First-principles data

Formula & Case & Theory & Remark & Electric quadrupole coupling constant C_Q of the O-17 nucleus [MHz] & EFG asymmetry parameter η \\
\hline
low-density a-InGaZnO4 model with ρ = 5.24 g·cm⁻³ & O atom (bonded to 2 Ga and 1 Zn; 2.91 Å from the defect) at an O vacancy holding one H (charge -1; as H on metal; the missing O was bonded to 2 In and 2 Zn; nearest metals In at 1.7 Å, Zn at 1.8 Å, In at 2.1 Å, Zn at 2.3 Å and Ga at 3.4 Å) & DFT-r2SCAN & such values missed their lab check; a learned potential made the glass; it may ionize in a larger cell; metals trap two of the electrons, and in HSE06 such forms are almost never as stable as charge +1; the sign means little, as η is near 1 & 4.79 & 0.91 \\